| Formula | Space group | Theory | Remark | Formation energy referenced to the Fd-3m phases of SrPt2 and SrPd2 [meV/atom] |
|---|---|---|---|---|
| PtPd3Sr2 | R-3m, No. 166 | r²SCAN+rVV10 | doubtful: it includes the strain energy of another functional's geometry | -8.197 |